Sm2O2S [P-3m1], temperature: 300, carriers: holes, doping: 19; r2SCAN meta-GGA; relative contribution of polar optical phonons to hole scattering in the pure crystal at 300 K 76 %; hole deformation potential 3.6 eV
antiperovskite Sr3SbN [Pm-3m], temperature: 300, bands: hse06, carriers: holes, doping: 19; AMSET without the carriers' screening of phonons (r2SCAN's bands fitted to HSE06's, with spin-orbit coupling); relative contribution of polar optical phonons to hole scattering in the pure crystal at 300 K 99 %; intrinsic hole–polar-phonon scattering rate at 300 K 69.4 per ps; p-type conductivity at p = 10¹⁹ cm⁻³ and 300 K (AMSET) 92 S/cm; S (AMSET, p = 10¹⁹ cm⁻³, T = 300 K) 177 μV K⁻¹
orthorhombic BeO (beryllium monoxide) [Pnnm, No. 58], temperature: 300, bands: hse06, carriers: holes, doping: 19; AMSET (r2SCAN's bands fitted to HSE06's, with spin-orbit coupling); relative contribution of polar optical phonons to hole scattering in the pure crystal at 300 K 75 %; p-type conductivity at p = 10¹⁹ cm⁻³ and 300 K (AMSET) 40 S/cm; S (AMSET, p = 10¹⁹ cm⁻³, T = 300 K) 374 μV K⁻¹
CuGaI4 [I-4], temperature: 300, bands: hse06, carriers: holes, doping: 19; AMSET (r2SCAN's bands fitted to HSE06's, with spin-orbit coupling); relative contribution of polar optical phonons to hole scattering in the pure crystal at 300 K 94 %; intrinsic hole–polar-phonon scattering rate at 300 K 100.7 per ps; p-type conductivity at p = 10¹⁹ cm⁻³ and 300 K (AMSET) 37 S/cm; S (AMSET, p = 10¹⁹ cm⁻³, T = 300 K) 356 μV K⁻¹
rhombohedral RbAcO$_{2}$ [R$\bar{3}$m, No. 166], temperature: 300, carriers: holes, doping: 19; r2SCAN meta-GGA; relative contribution of polar optical phonons to hole scattering in the pure crystal at 300 K 93 %; high-frequency dielectric constant used as input to AMSET 3.4; AMSET input static dielectric constant ε$_{0}$ 17.1; effective polar optical phonon energy 49 meV; P-wave modulus M as provided to AMSET 105 GPa
tetragonal MgZnGeSe$_{4}$ [I$\bar{4}$, No. 82], temperature: 300, carriers: holes, doping: 19; r2SCAN meta-GGA; relative contribution of polar optical phonons to hole scattering in the pure crystal at 300 K 87 %; hole deformation potential 0.8 eV; high-frequency dielectric constant used as input to AMSET 5.8